Calculated properties

Q: What does transition-state theory on r²SCAN+rVV10 with PBEsol's prefactor give for a stepped Rh(100) surface with a single Zn adatom at a close-packed step (remark: this method missed its lab check on barriers; the program warned about an electronic state; the slab's magnetism may be an artefact)?
A: The rate per path of hopping on the terrace (25 °C) is 13 s⁻¹, the rate per path of hopping on the terrace (100 °C) is 2700 s⁻¹, the rate per path of hopping on the terrace (250 °C) is 1.2e+06 s⁻¹ and the rate per path of hopping on the terrace (400 °C) is 3.4e+07 s⁻¹.

Task: estimate the transition-state theory on r²SCAN+rVV10 with RPBE's prefactor result for a single platinum adatom at an A-type step, with its square microfacet, on Ni(111) (remark: this method missed its lab check on barriers).
Answer: rate per path of hopping on the terrace (25 °C) 9.6e+09 s⁻¹ and rate per path of hopping on the terrace (100 °C) 2.6e+10 s⁻¹

Q: What does transition-state theory on RPBE with r²SCAN+rVV10's prefactor give for a stepped Ag(100) surface with a single Nb adatom at a close-packed step (remark: the same calculation in r2SCAN+rVV10 missed its lab check on barriers; the adatom is metastable, as it's lower once it enters or rearranges the surface)?
A: The rate per path of hopping on the terrace (25 °C) is 440 s⁻¹, the rate per path of hopping on the terrace (100 °C) is 41000 s⁻¹, the rate per path of hopping on the terrace (250 °C) is 7.3e+06 s⁻¹ and the rate per path of hopping on the terrace (400 °C) is 1.3e+08 s⁻¹.

Task: estimate the transition-state theory on r²SCAN+rVV10 result for a single cobalt adatom at an A-type step, with its square microfacet, on Au(111) (remark: this method missed its lab check on barriers; only a scale, as the barrier is under 3 kT).
Answer: rate per path of hopping on the terrace (250 °C) 1.9e+11 s⁻¹ and rate per path of hopping on the terrace (400 °C) 3.1e+11 s⁻¹

Task: estimate the transition-state theory on PBEsol with r²SCAN+rVV10's prefactor result for a stepped Ir(100) surface with a single Nb adatom at a close-packed step (remark: the same calculation in r2SCAN+rVV10 missed its lab check on barriers).
Answer: rate per path of hopping on the terrace (25 °C) 8e-10 s⁻¹, rate per path of hopping on the terrace (100 °C) 1.7e-05 s⁻¹, rate per path of hopping on the terrace (250 °C) 1.5 s⁻¹ and rate per path of hopping on the terrace (400 °C) 800 s⁻¹

Task: estimate the transition-state theory on RPBE with PBEsol's prefactor result for a single aluminum adatom at an A-type step, with its square microfacet, on Pd(111) (remark: the same calculation in r2SCAN+rVV10 missed its lab check on barriers; the adatom is metastable, as it's lower once it enters or rearranges the surface; the slab's magnetism may be an artefact; only a scale, as the barrier is under 3 kT).
Answer: rate per path of hopping on the terrace (400 °C) 3.3e+11 s⁻¹

Task: estimate the transition-state theory on RPBE with PBEsol's prefactor result for a single ruthenium adatom at an A-type step, with its square microfacet, on Hf(0001) (remark: the same calculation in r2SCAN+rVV10 missed its lab check on barriers; the slab's magnetism may be an artefact).
Answer: rate per path of hopping on the terrace (25 °C) 1.2e+07 s⁻¹, rate per path of hopping on the terrace (100 °C) 1.4e+08 s⁻¹, rate per path of hopping on the terrace (250 °C) 2.5e+09 s⁻¹ and rate per path of hopping on the terrace (400 °C) 1.2e+10 s⁻¹

Q: What does transition-state theory on PBEsol give for an isolated In atom adsorbed at the B-type ledge of Ru(0001) (triangular microfacet geometry) (remark: the same calculation in r2SCAN+rVV10 missed its lab check on barriers)?
A: The rate per path of hopping on the terrace (25 °C) is 4.9e+10 s⁻¹.